Q: What does HSE06 hybrid DFT give for trigonal Bi1 Li1 Sr4 Te3 in P-3m1?
A: The calculated band gap is 1.27 eV.

Task: estimate the HSE06+D3 result for W4(N2)(N3H)(N3)22 in P1.
Answer: calculated band gap with spin-orbit coupling 0.74 eV and energy above competing phases 765 meV/atom

Q: What does HSE06+D3 give for InMoO4(OH) in P-1?
A: The calculated band gap is 4.93 eV.

Q: What does HSE06 hybrid DFT give for orthorhombic As2 Ca2 O7 in Pnma?
A: The calculated band gap is 5.66 eV.